zinc-blende GaAs (F-43m), Ir_Ga defect, charge 0, spin 1, about Cs symmetry, nucleus: As with 4 Ga at 2.45 to 2.46 Å, 6.19 Å from the atom with the most spin, mean of 4 alike | HSE06 (remark: the ground state is unsure) | eQV_zz/h at the ⁷⁵As nucleus 5.80 MHz | η 0.20 | local spin population from Voronoi analysis 0.021 electrons | local s-channel spin population (PAW-sphere projection) 0.003 electrons | Np↑ − Np↓ in the atom's PAW sphere 0.009 electrons